compound; symmetry; case; method; remark; result
BaYPt2P2; P-3m1, No. 164; (11-20) surface, slab thickness = 8.2 Å; HSE12s; doubtful; density of states within about 0.2 eV of the Fermi level 0.531 states/eV per atom
Pb3HfZr2O9; P3m1, No. 156; Sn-for-Pb substitution (Sn_Pb) (site 3 of 3), 1/9 substitution; DSH; -; "theoretical widest gap near the Fermi level 4.218 eV; theoretical gap between filled and empty levels 4.218 eV"